formula	space group	functional	mass density [g/cm3]	energy above the convex hull of competing phases [meV per atom]
MnMo3Sb4O4F36	P1	r2SCAN+U+rVV10	3.91	65
Ba7RhTi20O36	P1	r2SCAN+U	5.42	136
ErMoO4Br	P-1	DFT (r2SCAN)	5.56	-21
KNaPrNbO5	P4/nmm	DFT (r2SCAN)	4.56	-22